crystal, symmetry, method, ionization energy [eV]
(112)-oriented ordered In₀.₅Al₀.₅Sb surface, P4̄m2, r²SCAN+rVV10, 4.96
(0001)-oriented Cl₆MgZn₂ surface, P3̄1m, r²SCAN+rVV10, 8.24